ordered Fe2In0.5Ga0.5 [P-3m1, trigonal] (periodic 1/1 multilayer) was studied in DFT (LDA), where its orbital magnetic moment of the most magnetic element equals 0.049 μB, its Poisson's ratio ν_H in the Hill approximation equals 0.363, its longitudinal acoustic velocity (polycrystalline average) equals 5.252 km/s, its transverse sound velocity v_t of the polycrystalline aggregate equals 2.436 km/s and its Debye temperature from elastic wave velocities equals 352.3 K.